1. (101) surface of α-cristobalite SiO2 with 4.9 Q³ silanols/nm², band of the symmetric B-Cl stretch of Cl bonded to B (mixed with the skeletal bend at B bonded to two Cl and O; motion of the slab's own bonds; one mode per cell) at the reacting site after the step O-H* + BCl3 → O-BCl2* + HCl, 1.6 nm² cell: rev-vdW-DF2 (remark: such values missed their lab check in r2SCAN+rVV10; the product may have lower forms; less sure, as it couples to atoms that were held) ω_harm 513 cm⁻¹